DFT results

We ran r²SCAN on HSE06 geometries on substitutional cadmium in diamond-cubic Ge (at the measured lattice, charge 0, spin 1, about C3v symmetry, nucleus: Cd with 4 Ge at 2.51 to 2.57 Å, part of the defect, 2.57 Å from the atom with the most spin) (remark: probably depends on the cell's size; sensitive to the k-mesh; rough, as it's sensitive to the k-mesh; the isotropic part lacks core polarization) and found that its isotropic part of the hyperfine interaction with cadmium-111 is 79.7 MHz and its axial part (A∥ − a_iso)/2 of the cadmium-111 hyperfine interaction is 21.1 MHz.